Simulation summary

α-quartz SiO2(0001) covered with geminal silanols at a density of 9.7 nm⁻², band of the rock of CH3 bonded to Si (mixed with the antisymmetric Si-C stretch of CH3 bonded to Si; the 2nd highest in wavenumber of 3 such; 2 modes per cell) at the reacting site after the step O-H* + SiMe3(NMe2) → O-SiMe3* + HNMe2, cell covering 1.4 square nanometres by r²SCAN+rVV10 (remark: such values missed their lab check in r2SCAN+rVV10; the product may have lower forms) => harmonic wavenumber of the band's lowest mode 760 cm-1, harmonic wavenumber of the band's highest mode 767 cm-1